Calculated properties

[rev-vdW-DF2] (111) face of bare nickel, ordered monolayer of the carboxylic acid C3H6O2 (R-COOH → RCOO* + ½ H2, R = ethyl), 4.81 molecules per square nanometre, with 1 in the computational cell (remark: not checked against measurements; uncertain by about 0.2 μB): change in the ferromagnetic slab's spin moment on coating = 0.2 μB per molecule
[r2SCAN+rVV10 on rev-vdW-DF2 geometries] (0001) face of bare cobalt, ordered monolayer of the sulfonic acid C6H6O3S (R-SO3H → RSO3* + ½ H2, R = phenyl), 3.17 molecules per square nanometre, with 1 in the computational cell (remark: not checked against measurements; uncertain by about 0.2 μB): change in the ferromagnetic slab's spin moment on coating = 0.4 μB per molecule